Calculated properties

r2SCAN gives Mn at the Σ9 (221)[1-10] symmetric tilt grain boundary in fcc Rh (substituting for Rh, 1.15 solute atoms per nm²) a nearest-neighbor Mn-Rh distance (shortest) of 2.67 Å, a QTAIM (Bader) atomic charge of the Mn solute of 0.92 e, a GB expansion along the plane normal, referenced to the clean GB of 0.00 Å and a local magnetic moment on the Mn solute of 3.69 μ_B.